Simulation summary

When Hf2TaNbN2 [P4mm] is calculated with r²SCAN, the atomic volume is 14.1 Å3/atom. We ran MS2 on ordered Zr$_{0.5}$Ti$_{0.5}$WSi$_{4}$ [C222] and found that its near-Fermi-level density of states (DOS, window half-width ≈ 0.4 eV) is 0.300 states/eV per atom. We ran r²SCAN on a substitutional niobium impurity at the hafnium site ($\mathrm{Nb_{Hf}}$) in MgSc$_{2}$HfO$_{6}$ [R3] (on 1 of 4 sublattice sites) and found that its lattice parameter a is 5.314 Å, its c-axis length is 14.14 Å, its average bond length at the dopant site (6 nearest neighbors) is 2.064 Å and its relative variation of the volume per atom is -0.345 %. When the (100) surface of Sr2Ag2In [C2/c] (5.1 Å film) is calculated with r²SCAN, the nearest-neighbor distance averaged over all atoms is 2.969 Å, the slab thickness between the outermost nuclei is 3.210 Å and the min. internuclear distance is 2.885 Å.